Calculated properties

Task: estimate the r2SCAN result for CeRuAsN [P4/nmm].
Answer: density 7.99 g/cm³, energy above competing phases -106 meV/atom, cohesive energy 5.65 eV/atom and states at Fermi level 0.32 per eV per atom